Ca₂ZnAsN (space group P4/mmm) by r²SCAN → bulk modulus K 78 GPa